DFT results

[r2SCAN meta-GGA] tetragonal LaCuGa3 (I4mm, no. 107): ΔEf = -0.6 eV per atom
[DFT (PBEsol)] monoclinic Ti3Fe5RuSi2Ge (Cm, no. 8): ΔEf = -0.7 eV per atom
[r2SCAN+rVV10] rhombohedral Y2Ga3Al3 (R-3m, no. 166) (remark: doubtful: it includes the strain energy of another functional's geometry): ΔEf = -0.5 eV per atom
[SCAN+rVV10] cubic Y6Al2N (Fm-3m, no. 225) (remark: doubtful: it includes the strain energy of another functional's geometry): ΔEf = -0.7 eV per atom
[PET-OMat-S+D3(BJ) (machine-learned potential)] RhPCl2 (P3m1), sheet, 1 layer: ΔEf = -0.9 eV per atom
[TPSS] rhombohedral Nb2WB6 (R-3m, no. 166) (remark: doubtful: it includes the strain energy of another functional's geometry): ΔEf = -0.5 eV per atom
[BEEF-vdW] monoclinic Zr4Ti2Ni9 (Cm, no. 8) (remark: doubtful: it includes the strain energy of another functional's geometry): ΔEf = -0.3 eV per atom
[HSE06 hybrid DFT] orthorhombic Mg3WN3 (Cmcm, no. 63) (remark: doubtful: it includes the strain energy of another functional's geometry): ΔEf = -0.6 eV per atom
[HSE06 hybrid DFT] tetragonal Cu3InSe4 (I-42m, no. 121) (remark: doubtful: it includes the strain energy of another functional's geometry): ΔEf = -0.3 eV per atom
[DFT (PBEsol)] orthorhombic Ag2SnSe3 (Fdd2, no. 43): ΔEf = -0.2 eV per atom
[TM] Bi4Sb2Se9 (P-1) (remark: doubtful: it includes the strain energy of another functional's geometry): ΔEf = -0.4 eV per atom
[r2SCAN meta-GGA] monoclinic AgSnMnTe3 (P21/m, no. 11) (remark: doubtful: it includes the strain energy of another functional's geometry): ΔEf = -0.2 eV per atom
[DFT-LDA] LiTaCoAl (F-43m) (remark: doubtful: it includes the strain energy of another functional's geometry): ΔEf = -0.4 eV per atom
[PET-MAD-S 1.6 (machine-learned potential)] cubic MgRh4Se8 (F-43m, no. 216): ΔEf = -0.6 eV per atom
[r2SCAN meta-GGA] PdAu4SnAs2 (Immm): ΔEf = 0.0 eV per atom
[HSE06 hybrid DFT] hexagonal YAuSi (P-62m, no. 189) (remark: doubtful: it includes the strain energy of another functional's geometry): ΔEf = -0.9 eV per atom